Computed values

Ti2Co4SnSi (R-3m), transition: Curie | PBE force theorem, mean field | mean-field Curie temperature from the magnetic force theorem 503 K
TiFe<sub>4</sub>Co<sub>5</sub> intermetallic (P4/m), transition: Curie | PBE force theorem, mean field | mean-field Curie temperature from the magnetic force theorem 1893 K
VMnNi2Sb2 (P-4m2), transition: Curie | PBE force theorem, mean field | mean-field Curie temperature from the magnetic force theorem 640 K
LiMn3Fe3P4 (P-6m2), transition: Curie | PBE force theorem, mean field | mean-field Curie temperature from the magnetic force theorem 659 K
Sr<sub>2</sub>MnOsO<sub>6</sub> (strontium manganese osmium oxide) (C2/c), transition: Curie | PBE force theorem, mean field | mean-field Curie temperature from the magnetic force theorem 692 K
L21 Co<sub>2</sub>ZrSn, transition: Curie | PBE force theorem, mean field | mean-field Curie temperature from the magnetic force theorem 549 K
Co2NiPt (P4/mmm), transition: Curie | PBE force theorem, mean field | mean-field Curie temperature from the magnetic force theorem 1300 K
TiNiSi-type MnCoSi, transition: Curie | PBE force theorem, mean field | mean-field Curie temperature from the magnetic force theorem 757 K
Co (P6<sub>3</sub>/mmc), transition: Curie | PBE force theorem, mean field | mean-field Curie temperature from the magnetic force theorem 1581 K
Co<sub>6</sub>Zn intermetallic (R-3), transition: Curie | PBE force theorem, mean field | mean-field Curie temperature from the magnetic force theorem 1347 K
MgNi11 (P-3m1), transition: Curie | PBE force theorem, mean field | mean-field Curie temperature from the magnetic force theorem 333 K
CuFeF<sub>6</sub> (copper iron fluoride) (P2<sub>1</sub>/c), transition: Curie | PBE force theorem, mean field | mean-field Curie temperature from the magnetic force theorem 905 K
Fe<sub>7</sub>ZnC (iron zinc carbide) (I-4m2), transition: Curie | PBE force theorem, mean field | mean-field Curie temperature from the magnetic force theorem 1535 K
Cr<sub>3</sub>IrO<sub>6</sub>F<sub>2</sub> (Cmmm), transition: Curie | PBE force theorem, mean field | mean-field Curie temperature from the magnetic force theorem 180 K
CoTeSe (Pmn2<sub>1</sub>), transition: Curie | PBE force theorem, mean field | mean-field Curie temperature from the magnetic force theorem 232 K
Fe3Pt (Pm-3n), transition: Curie | PBE force theorem, mean field | mean-field Curie temperature from the magnetic force theorem 1753 K